First-principles data

TaZr$_4$Ti$_3$Si$_8$ [Pm]
functional: PBE
avg. NN distance at the Ta site (7 neighbors): 2.717 Å

HfTa$_3$Si$_2$Ge$_2$ [Pm]
functional: PBE
avg. NN distance at the Ta site (7 neighbors): 2.699 Å